Q: What does r²SCAN+U give for B₄FeO₇ in Fdd2, #43?
A: The theoretical electronic band gap is 3.0 eV.

Task: estimate the r2SCAN meta-GGA result for In₂O₆Zn₃ in P2₁/m, #11.
Answer: magnetization M 0.0 Bohr magnetons per atom

Task: estimate the r2SCAN meta-GGA result for Mo2COS in Cmcm.
Answer: magnetization M 0.0 Bohr magnetons per atom

Task: estimate the r²SCAN+rVV10 result for the (210) facet of actinium nitride (AcN) in Fm3̄m, #225.
Answer: surface energy per unit area 0.9 J/m^2

Q: What does r2SCAN meta-GGA give for TlV8Se14S2 in Pm (remark: the magnetic order is undecided)?
A: The site magnetic moment (max.) is 1.40 μ_B, the volume magnetization μ0M is 0.18 T, the magnitude of the spin polarisation P at the Fermi energy is 59 % and the min(E_non-FM) − EFM is 0.0 meV per magnetic atom.

Task: estimate the r2SCAN meta-GGA result for BeF₄Hg₂ in P2/c, #13.
Answer: atomic volume 16 A^3/atom

Task: estimate the DD-RSH-CAM with spin-orbit coupling result for (AsH3)(As4S4) in P1.
Answer: theoretical electronic band gap 3.5 eV

Task: estimate the r2SCAN meta-GGA result for CHgTi₂ in P3̄m1, #164.
Answer: magnetization M 0.0 Bohr magnetons per atom

Task: estimate the r2SCAN meta-GGA result for N₁₃Nb₁₂ in P6₃/m, #176.
Answer: theoretical electronic band gap 0.0 eV

Task: estimate the GGA-PBEsol result for CrPRu in P6̄2m, #189.
Answer: K0 222 GPa

Task: estimate the r2SCAN meta-GGA result for NbRh5Se in P4/mmm.
Answer: K0 214 GPa

Task: estimate the r²SCAN+rVV10 result for Be₂CdMg₂Te₅ in P2₁, #4.
Answer: D_calc 4.73 g/cm^3, formation energy with respect to competing phases 29 meV/atom and E_coh 3.20 eV/atom

Task: estimate the r²SCAN+rVV10 result for barium diselenide (BaSe₂) in C2/c, #15.
Answer: theoretical direct band gap 1.11 eV

Task: estimate the r2SCAN meta-GGA result for the (201) surface of LiMgScNb6O11 in P21/m.
Answer: surface energy per unit area 1.5 J/m^2

Q: What does r2SCAN meta-GGA give for CaBe31Te32 in P-43m?
A: The D_calc is 4.91 g/cm^3, the formation energy with respect to competing phases is 36 meV/atom and the E_coh is 3.48 eV/atom.

Q: What does r2SCAN meta-GGA give for Sc8Pt24B in P63mc?
A: The formation enthalpy is -1.1 eV/atom.